Calculated properties

We ran GFN1-xTB (tight binding) on ordered Sn₀.₂Si₀.₁Ge₀.₇ in Cm and found that its ΔH_mix relative to SnGe₄ (C2/m) and SnSi₄ (C2/m) is -25.76 meV/atom.